Computed values

Task: estimate the r2SCAN with HSE06 band edges result for substitutional antimony on the lead site in tetragonal perovskite lead titanate (remark: a charge may not be stable; such peaks were too low in GaN; this method missed its lab check on levels).
Answer: emission peak if radiative (hole capture at charge 0) 2.20 eV

Q: What does r2SCAN+rVV10 give for BuSH adsorbed on Si(100)-(2×1), with one H on each dimer atom (coverage 0.85 per nm², intact)?
A: The shortest nonbonded distance from adsorbate H to surface H is 2.22 Å.

Q: What does r2SCAN+rVV10 give for a C atom (bonded to 3 F and C; one of 2 alike) of intact adsorbed hexafluoroacetylacetone (enol) on structurally distorted (100)-oriented cubic TaN with a bare surface (coverage 0.65 per nm²) (remark: the thin slab distorts; the surface is metastable, as it has a lower form)?
A: The bond length C-F is 1.35 Å, the bond length C-C is 1.51 Å and the height above the adsorbate-free surface's top heavy atom is 2.6 Å.

Q: What does PBE0-D3(BJ)/SMD//B3LYP-D4 with 12 explicit outer waters give for the aqueous-phase ligand substitution step [Co(C₂H₃N₃)(H₂O)₅]²⁺ + C₂H₃N₃ ⇄ [Co(C₂H₃N₃)₂(H₂O)₄]²⁺ + H₂O (ligand, in any protonation state: 1,2,4-triazole) (remark: the same calculation in ωB97M-V/SMD missed its lab check; the method's mean absolute error on like measurements is 2.2 log units)?
A: The log10 of the binding constant at 25 °C is 3.7.